A-La2O3, complex formed by hafnium replacing lanthanum and an interstitial hydrogen atom, lowest-energy configuration for each charge state | DFT (r2SCAN) (remark: not checked against measurements) | minimum eigenvalue of the elastic dipole tensor P(q = +2), electron chemical potential at the VBM (positive for a defect that expands the host): -5.1 eV | middle principal elastic dipole moment at charge +2, Fermi level at VBM (sign convention: positive expands the crystal): -1.3 eV | highest elastic dipole principal value for the defect with charge +2, Fermi level at the top of the valence band (expansion positive): 5.7 eV